Cs2Co3S4 (Ibam) was studied in HSE06 hybrid DFT, where its electronic permittivity equals 4.85, its refractive index equals 2.20, its birefringence equals 0.283, its reflectance below the gap equals 0.141 and its electronic polarisability equals 29.7 Å³ per formula unit. YInV2O8 (I-4m2) was studied in r2SCAN meta-GGA, where its electronic permittivity equals 4.25, its ionic permittivity equals 9.83, its refractive index equals 2.06, its birefringence equals 0.161, its reflectance below the gap equals 0.120 and its electronic polarisability equals 19.0 Å³ per formula unit. Mg2GaPN4 (Pmn21) was studied in r2SCAN meta-GGA, where its electronic permittivity equals 4.36, its ionic permittivity equals 4.32, its refractive index equals 2.09, its birefringence equals 0.120, its reflectance below the gap equals 0.124 and its electronic polarisability equals 11.1 Å³ per formula unit. Within r2SCAN and HSE06, Li8NbO6 (P-1) is found to have an electronic permittivity of 3.29, an ionic permittivity of 9.81, a refractive index of 1.81, a birefringence of 0.022, a reflectance below the gap of 0.084 and an electronic polarisability of 13.4 Å³ per formula unit. InMo4S8 (F-43m) was studied in HSE06 hybrid DFT, where its electronic permittivity equals 9.46, its refractive index equals 3.08, its birefringence equals 0.000, its reflectance below the gap equals 0.259 and its electronic polarisability equals 43.2 Å³ per formula unit. Within HSE06 hybrid DFT, lead hydroxychloride (C2/m) is found to have an electronic permittivity of 4.18, a refractive index of 2.04, a birefringence of 0.151, a reflectance below the gap of 0.118 and an electronic polarisability of 8.47 Å³ per formula unit. Zr3SiO8 (I-42m) was studied in HSE06 hybrid DFT, where its electronic permittivity equals 4.35, its refractive index equals 2.09, its birefringence equals 0.058, its reflectance below the gap equals 0.124 and its electronic polarisability equals 16.2 Å³ per formula unit. Within HSE06 hybrid DFT, RbMnCl3·2H2O (P-1) is found to have an electronic permittivity of 2.59, a refractive index of 1.61, a birefringence of 0.078, a reflectance below the gap of 0.054 and an electronic polarisability of 14.8 Å³ per formula unit. AgHgSI (Pmma) was studied in r2SCAN and r2SCAN+rVV10, where its electronic permittivity equals 6.11, its ionic permittivity equals 6.03, its refractive index equals 2.47, its birefringence equals 0.140, its reflectance below the gap equals 0.180 and its electronic polarisability equals 17.3 Å³ per formula unit. AgRuF7 (P21/c) was studied in r2SCAN+rVV10 and HSE06, where its electronic permittivity equals 3.24, its ionic permittivity equals 2.90, its refractive index equals 1.80, its birefringence equals 0.306, its reflectance below the gap equals 0.081 and its electronic polarisability equals 12.5 Å³ per formula unit. Sr3Cu2Fe2O5S2 (I4/mmm) was studied in r2SCAN and PBEsol+U, where its electronic permittivity equals 7.15, its ionic permittivity equals 15.4, its refractive index equals 2.67, its birefringence equals 0.101, its reflectance below the gap equals 0.208 and its electronic polarisability equals 32.3 Å³ per formula unit. Within r2SCAN+U and HSE06, ordered scheelite-type bismuth iron molybdate is found to have an electronic permittivity of 5.10, an ionic permittivity of 21.2, a refractive index of 2.26, a birefringence of 0.097, a reflectance below the gap of 0.149 and an electronic polarisability of 34.3 Å³ per formula unit. Within HSE06 hybrid DFT, Y3BiO6 (Cmc21) is found to have an electronic permittivity of 4.47, a refractive index of 2.11, a birefringence of 0.119, a reflectance below the gap of 0.128 and an electronic polarisability of 18.5 Å³ per formula unit. Ca2LuRuO6 (P21/c) was studied in r2SCAN and HSE06, where its electronic permittivity equals 4.95, its ionic permittivity equals 17.4, its refractive index equals 2.22, its birefringence equals 0.038, its reflectance below the gap equals 0.144 and its electronic polarisability equals 16.9 Å³ per formula unit. NASICON-type CdZr4(PO4)6 was studied in HSE06 hybrid DFT, where its electronic permittivity equals 2.80, its refractive index equals 1.67, its birefringence equals 0.000, its reflectance below the gap equals 0.064 and its electronic polarisability equals 45.5 Å³ per formula unit. Within HSE06 hybrid DFT, CsEuAsS3 (P21/c) is found to have an electronic permittivity of 4.60, a refractive index of 2.15, a birefringence of 0.103, a reflectance below the gap of 0.133 and an electronic polarisability of 21.7 Å³ per formula unit. Within HSE06 hybrid DFT, K2NiF4-type dicalcium silicate (I4/mmm) is found to have an electronic permittivity of 3.36, a refractive index of 1.83, a birefringence of 0.001, a reflectance below the gap of 0.087 and an electronic polarisability of 7.79 Å³ per formula unit. As measured, Ca2SiO4 (larnite, P21/c) has a size of the birefringence of 0.023 (at 589 nm). As measured, Ca2SiO4 (β (larnite), P21/c) has a refractive index of 1.715 (at 589 nm). Ba3V2Se8 (R-3m) was studied in HSE06 hybrid DFT, where its electronic permittivity equals 7.21, its refractive index equals 2.69, its birefringence equals 0.202, its reflectance below the gap equals 0.209 and its electronic polarisability equals 61.2 Å³ per formula unit. Within HSE06 hybrid DFT, SrV2F12 (P-4m2) is found to have an electronic permittivity of 2.24, a refractive index of 1.50, a birefringence of 0.011, a reflectance below the gap of 0.039 and an electronic polarisability of 15.3 Å³ per formula unit. Within r2SCAN+U, CaNiO3 (P63mc) (remark: has imaginary modes) is found to have an electronic permittivity of 5.83, a refractive index of 2.41, a birefringence of 0.664, a reflectance below the gap of 0.172, an electronic polarisability of 8.26 Å³ per formula unit and a highest polar longitudinal frequency of 707 cm-1. Within r2SCAN meta-GGA, Mg2Se3O8 (C2/c) is found to have an electronic permittivity of 3.12, a refractive index of 1.77, a birefringence of 0.289, a reflectance below the gap of 0.077, an electronic polarisability of 18.6 Å³ per formula unit and a highest polar longitudinal frequency of 878 cm-1. Within r2SCAN meta-GGA, Ag3PdF7 (Cm) is found to have an electronic permittivity of 6.32, an ionic permittivity of 4.64, a refractive index of 2.51, a birefringence of 0.993, a reflectance below the gap of 0.186 and an electronic polarisability of 23.6 Å³ per formula unit. Ag2Mn3(P2O7)2 (P-1) was studied in r2SCAN+U and HSE06, where its electronic permittivity equals 3.06, its ionic permittivity equals 5.71, its refractive index equals 1.75, its birefringence equals 0.017, its reflectance below the gap equals 0.074 and its electronic polarisability equals 26.6 Å³ per formula unit. Within HSE06 hybrid DFT, zircon-type thulium vanadate is found to have an electronic permittivity of 3.83, a refractive index of 1.96, a birefringence of 0.174, a reflectance below the gap of 0.105 and an electronic polarisability of 8.88 Å³ per formula unit. Within HSE06 hybrid DFT, Ba2SnS4 (P21/c) is found to have an electronic permittivity of 4.80, a refractive index of 2.19, a birefringence of 0.042, a reflectance below the gap of 0.139 and an electronic polarisability of 26.8 Å³ per formula unit. Within HSE06 hybrid DFT, Rb2Co(H2P2O7)2·2H2O (P-1) is found to have an electronic permittivity of 2.28, a refractive index of 1.51, a birefringence of 0.032, a reflectance below the gap of 0.041 and an electronic polarisability of 26.5 Å³ per formula unit. MgCdSi2P4 (I-4) was studied in HSE06 hybrid DFT, where its electronic permittivity equals 8.22, its refractive index equals 2.87, its birefringence equals 0.015, its reflectance below the gap equals 0.233 and its electronic polarisability equals 28.4 Å³ per formula unit. HfZrSi2O8 (I-4m2) was studied in r2SCAN meta-GGA, where its electronic permittivity equals 3.79, its ionic permittivity equals 8.20, its refractive index equals 1.95, its birefringence equals 0.052, its reflectance below the gap equals 0.103 and its electronic polarisability equals 15.0 Å³ per formula unit. Within HSE06 hybrid DFT, Ca3C3Se (P-6m2) is found to have an electronic permittivity of 5.03, a refractive index of 2.24, a birefringence of 0.369, a reflectance below the gap of 0.147 and an electronic polarisability of 18.2 Å³ per formula unit. Within r2SCAN+U and HSE06, Ba2FeN2 (C2/m) is found to have an electronic permittivity of 6.77, an ionic permittivity of 18.3, a refractive index of 2.60, a birefringence of 0.449, a reflectance below the gap of 0.198 and an electronic polarisability of 16.9 Å³ per formula unit. Within HSE06 hybrid DFT, InGa3O6 (Cm) is found to have an electronic permittivity of 3.66, a refractive index of 1.91, a birefringence of 0.058, a reflectance below the gap of 0.098 and an electronic polarisability of 13.1 Å³ per formula unit. lead manganese tungstate (Fm-3m) was studied in r2SCAN+U and HSE06 (remark: has imaginary modes), where its electronic permittivity equals 5.92, its refractive index equals 2.43, its birefringence equals 0.000, its reflectance below the gap equals 0.174, its electronic polarisability equals 19.7 Å³ per formula unit and its highest polar longitudinal frequency equals 711 cm-1.